Ga2SeSTe (Cc) by B1WC → calculated electronic band gap 2.79 eV
Cr-Co-Ni compound CrCo2Ni9 (P4/mmm) by MACE-MPA-0 (machine-learned potential) → enthalpy of formation 0.01 eV per atom